With r²SCAN with HSE06 band edges, we obtain for CdSe(0001) covered by Pt₂Si (remark: this method failed a lab check: a barrier's change between two contacts on one III–V crystal; this method failed a lab check: a barrier's change between two nitrides or other such compounds on Si or Ge) an electron barrier height of 0.11 eV and a hole barrier height of 1.31 eV.